First-principles data

Within r²SCAN, CSe3V3 (space group No. 11) is found to have an average Bader volume per V atom of 9.3 Å^3, an average Bader volume per C atom of 12.0 Å^3 and an average Bader volume per Se atom of 25.3 Å^3.
Ge4Ir2ScY (space group No. 71) was studied in r²SCAN, where its average Bader volume per Y atom equals 15.9 Å^3, its average Bader volume per Sc atom equals 11.1 Å^3, its average Bader volume per Ir atom equals 23.1 Å^3 and its average Bader volume per Ge atom equals 18.2 Å^3.
SiV5 (space group No. 65) was studied in r²SCAN, where its average Bader volume per V atom equals 12.2 Å^3 and its average Bader volume per Si atom equals 17.3 Å^3.
Within r²SCAN, AuO2Ra (space group No. 12) is found to have an average Bader volume per Ra atom of 26.8 Å^3, an average Bader volume per Au atom of 23.2 Å^3 and an average Bader volume per O atom of 13.5 Å^3.
Ga2HgSe2 (space group No. 166) was studied in r2SCAN+rVV10, where its average Bader volume per Hg atom equals 37.3 Å^3, its average Bader volume per Ga atom equals 17.1 Å^3 and its average Bader volume per Se atom equals 30.2 Å^3.
Within r²SCAN, CoNbW (space group No. 70) is found to have an average Bader volume per Nb atom of 14.1 Å^3, an average Bader volume per W atom of 17.1 Å^3 and an average Bader volume per Co atom of 12.7 Å^3.
Al7Sr2 (space group No. 164) was studied in r²SCAN, where its average Bader volume per Sr atom equals 19.2 Å^3 and its average Bader volume per Al atom equals 22.7 Å^3.
Cd2O6PaV (space group No. 146) was studied in r²SCAN, where its average Bader volume per Cd atom equals 15.0 Å^3, its average Bader volume per Pa atom equals 15.3 Å^3, its average Bader volume per V atom equals 8.0 Å^3 and its average Bader volume per O atom equals 12.8 Å^3.
As4Ca3Si2 (space group No. 14) was studied in r²SCAN, where its average Bader volume per Ca atom equals 14.4 Å^3, its average Bader volume per Si atom equals 14.3 Å^3 and its average Bader volume per As atom equals 35.5 Å^3.
2H-molybdenum disulfide was studied in r2SCAN+rVV10, where its average Bader volume per Mo atom equals 12.4 Å^3 and its average Bader volume per S atom equals 21.1 Å^3.
Within r²SCAN, La7Rh5In6Ge3 (space group P-6) is found to have an average Bader volume per La atom of 23.1 Å^3, an average Bader volume per Rh atom of 23.7 Å^3, an average Bader volume per In atom of 26.1 Å^3 and an average Bader volume per Ge atom of 23.7 Å^3.
LaNaS4U (space group No. 74) was studied in r2SCAN+rVV10, where its average Bader volume per Na atom equals 11.0 Å^3, its average Bader volume per La atom equals 21.5 Å^3, its average Bader volume per U atom equals 19.9 Å^3 and its average Bader volume per S atom equals 36.8 Å^3.